{"formula": "As2Se3", "sg": "C2/m, No. 12", "case": "+1% uniaxial strain along [001]", "xc": "PBE+D3(BJ)", "largest As–ligand distance in the first coordination shell [Å]": 2.782, "average lateral strain [%]": -0.224}
{"formula": "AlGa2P3", "sg": "I-4m2, No. 119", "case": "-0.8% biaxial strain in the (001) plane", "xc": "r²SCAN", "volume [Å³ per atom]": 20.4}
{"formula": "WRe3Te8", "sg": "Imm2", "xc": "rev-vdW-DF2", "volume [Å³ per atom]": 25.6}
{"formula": "MgCd2STe2", "sg": "Imm2", "xc": "GGA-PBE", "electron effective mass [mₑ]": 0.11}